When MgHg2CdSe4 (I-42m) is calculated with HSE06, the ΔEf is -0.70 eV/atom. When SnTa2Se4 (Imm2) is calculated with r²SCAN+rVV10, the ΔEf is -0.76 eV/atom. We ran r2SCAN on monoclinic Tm2GaGe (P2_1/m, No. 11) and found that its ΔEf is -0.89 eV/atom. When rhombohedral HoIr3Ge7 (R-3c, No. 167) is calculated with r²SCAN+rVV10, the ΔEf is -0.50 eV/atom. We ran r²SCAN+U+rVV10 on monoclinic Li3Mn2Cl8 (C2/m, No. 12) and found that its ΔEf is -1.68 eV/atom. We ran r²SCAN+rVV10 on CuAlSeS (I212121) and found that its ΔEf is -0.85 eV/atom. We ran r²SCAN+U on triclinic CuPO3F (P-1, No. 2) and found that its ΔEf is -2.06 eV/atom. We ran r2SCAN on hexagonal Hf4ZnN2 (P6_3/mmc, No. 194) and found that its ΔEf is -1.20 eV/atom. When monoclinic Sc2(SO4)(SeO3)2 (P2_1/c, No. 14) (no spin) is calculated with r²SCAN+rVV10, the ΔEf is -2.11 eV/atom. We ran r2SCAN on cubic Ti2MoPb (Fm-3m, No. 225) and found that its ΔEf is -0.02 eV/atom. We ran HSE06 on Lu2Ge2O7 (C2/m) and found that its ΔEf is -2.69 eV/atom. We ran r2SCAN on orthorhombic Ca3Zn4Ge4 (Immm, No. 71) and found that its ΔEf is -0.50 eV/atom.